## Mo2O5 (space group I-4, tetragonal)
r2SCAN+U results
mean Bader basin volume (Mo): 10.1 Å³
mean Bader basin volume (O): 14.4 Å³

## Zr8Fe2Rh (space group C2/m, monoclinic)
r²SCAN results
mean Bader basin volume (Zr): 18.1 Å³
mean Bader basin volume (Fe): 22.2 Å³
mean Bader basin volume (Rh): 28.8 Å³

## La2Ni2Ga (space group P4/mbm, tetragonal)
r²SCAN results
mean Bader basin volume (La): 22.1 Å³
mean Bader basin volume (Ni): 18.6 Å³
mean Bader basin volume (Ga): 24.4 Å³

## MnRh3Al2 (space group P-3m1)
r²SCAN results
mean Bader basin volume (Mn): 9.9 Å³
mean Bader basin volume (Rh): 20.0 Å³
mean Bader basin volume (Al): 5.4 Å³

## Mg4Zr3 (space group I4/mmm, tetragonal)
r²SCAN results
mean Bader basin volume (Mg): 14.4 Å³
mean Bader basin volume (Zr): 33.3 Å³

## YMoB4 (space group Pbam, orthorhombic)
r²SCAN results
mean Bader basin volume (Y): 12.9 Å³
mean Bader basin volume (Mo): 13.3 Å³
mean Bader basin volume (B): 9.3 Å³

## C40H34N4 (space group P-1, triclinic)
r2SCAN+rVV10 results
mean Bader basin volume (C): 10.5 Å³
mean Bader basin volume (H): 6.3 Å³
mean Bader basin volume (N): 14.2 Å³

## CeTiO3Br (space group C2/m, monoclinic)
r2SCAN+U results
mean Bader basin volume (Ce): 18.9 Å³
mean Bader basin volume (Ti): 7.1 Å³
mean Bader basin volume (O): 14.3 Å³
mean Bader basin volume (Br): 34.6 Å³

## HfPd7 (space group I4/mmm)
r²SCAN results
mean Bader basin volume (Hf): 12.0 Å³
mean Bader basin volume (Pd): 15.9 Å³

## Pt2AgSn (space group P4/mmm)
r²SCAN results
mean Bader basin volume (Pt): 18.8 Å³
mean Bader basin volume (Ag): 14.7 Å³
mean Bader basin volume (Sn): 15.2 Å³

## K3Np2O7 (space group P-1, triclinic)
r2SCAN+U results
mean Bader basin volume (K): 19.5 Å³
mean Bader basin volume (Np): 14.6 Å³
mean Bader basin volume (O): 16.1 Å³

## K2MoBr5Cl (space group C2)
r2SCAN+U+rVV10 results
mean Bader basin volume (K): 22.7 Å³
mean Bader basin volume (Mo): 13.3 Å³
mean Bader basin volume (Br): 36.0 Å³
mean Bader basin volume (Cl): 31.8 Å³

## Ca2Mn2O5 (space group Cm, monoclinic)
r2SCAN+U results
mean Bader basin volume (Ca): 11.6 Å³
mean Bader basin volume (Mn): 9.2 Å³
mean Bader basin volume (O): 13.8 Å³

## Cu3Co3Te2O12 (space group I213, cubic)
r2SCAN+U results
mean Bader basin volume (Cu): 9.8 Å³
mean Bader basin volume (Co): 10.1 Å³
mean Bader basin volume (Te): 8.8 Å³
mean Bader basin volume (O): 11.9 Å³

## BaYPt10 (space group Pmmm, orthorhombic)
r²SCAN results
mean Bader basin volume (Ba): 22.2 Å³
mean Bader basin volume (Y): 15.1 Å³
mean Bader basin volume (Pt): 18.7 Å³

## Ba24Sr5 (space group Cm, monoclinic)
r²SCAN results
mean Bader basin volume (Ba): 67.1 Å³
mean Bader basin volume (Sr): 55.2 Å³

## Zr6O (space group P-31m, trigonal)
r²SCAN results
mean Bader basin volume (Zr): 22.1 Å³
mean Bader basin volume (O): 10.4 Å³

## Cs6AuH3F2 (space group C2/m, monoclinic)
r2SCAN+rVV10 results
mean Bader basin volume (Cs): 39.3 Å³
mean Bader basin volume (Au): 43.2 Å³
mean Bader basin volume (H): 20.3 Å³
mean Bader basin volume (F): 19.2 Å³

## Zr6MnFe (space group Amm2, orthorhombic)
r²SCAN results
mean Bader basin volume (Zr): 20.2 Å³
mean Bader basin volume (Mn): 22.9 Å³
mean Bader basin volume (Fe): 21.6 Å³

## Ca2Au4Zn3Sn (space group P-4m2)
r²SCAN results
mean Bader basin volume (Ca): 14.8 Å³
mean Bader basin volume (Au): 27.5 Å³
mean Bader basin volume (Zn): 15.6 Å³
mean Bader basin volume (Sn): 23.0 Å³

## C13H13ClN2OS (space group P-1)
r2SCAN+rVV10 results
mean Bader basin volume (C): 9.6 Å³
mean Bader basin volume (H): 5.9 Å³
mean Bader basin volume (O): 15.7 Å³
mean Bader basin volume (N): 13.3 Å³
mean Bader basin volume (S): 30.6 Å³
mean Bader basin volume (Cl): 31.4 Å³

## Na2Li3TlI6 (space group C2/m, monoclinic)
r2SCAN+rVV10 results
mean Bader basin volume (Na): 10.4 Å³
mean Bader basin volume (Li): 4.4 Å³
mean Bader basin volume (Tl): 30.8 Å³
mean Bader basin volume (I): 51.9 Å³

## HfPd5 (space group Cmmm, orthorhombic)
r²SCAN results
mean Bader basin volume (Hf): 12.1 Å³
mean Bader basin volume (Pd): 16.2 Å³

## TlUCl6 (space group C2/m, monoclinic)
r2SCAN+U results
mean Bader basin volume (Tl): 33.8 Å³
mean Bader basin volume (U): 17.3 Å³
mean Bader basin volume (Cl): 33.0 Å³

## TaAu5 (space group P4/mmm, tetragonal)
r²SCAN results
mean Bader basin volume (Ta): 14.0 Å³
mean Bader basin volume (Au): 18.2 Å³

## Ba2Ag3ZnIn4 (space group P-4m2, tetragonal)
r²SCAN results
mean Bader basin volume (Ba): 28.5 Å³
mean Bader basin volume (Ag): 26.5 Å³
mean Bader basin volume (Zn): 21.7 Å³
mean Bader basin volume (In): 27.1 Å³

## ZnPO3F (space group P-1)
r²SCAN results
mean Bader basin volume (Zn): 10.2 Å³
mean Bader basin volume (P): 2.8 Å³
mean Bader basin volume (O): 15.4 Å³
mean Bader basin volume (F): 16.6 Å³

## RbNaAg2Br4 (space group I222)
r2SCAN+rVV10 results
mean Bader basin volume (Rb): 27.1 Å³
mean Bader basin volume (Na): 10.2 Å³
mean Bader basin volume (Ag): 23.6 Å³
mean Bader basin volume (Br): 38.4 Å³

## Y3MgCu2 (space group P4/mmm)
r²SCAN results
mean Bader basin volume (Y): 18.9 Å³
mean Bader basin volume (Mg): 29.1 Å³
mean Bader basin volume (Cu): 26.6 Å³

## BiPtGaO6 (space group P-31c, trigonal)
r²SCAN results
mean Bader basin volume (Bi): 13.9 Å³
mean Bader basin volume (Pt): 12.0 Å³
mean Bader basin volume (Ga): 6.8 Å³
mean Bader basin volume (O): 11.8 Å³

## Ba5Sn3 (space group I4/mcm, tetragonal)
r²SCAN results
mean Bader basin volume (Ba): 35.6 Å³
mean Bader basin volume (Sn): 58.5 Å³

## Zn3As2O6 (space group Pbam, orthorhombic)
r²SCAN results
mean Bader basin volume (Zn): 11.4 Å³
mean Bader basin volume (As): 21.1 Å³
mean Bader basin volume (O): 15.6 Å³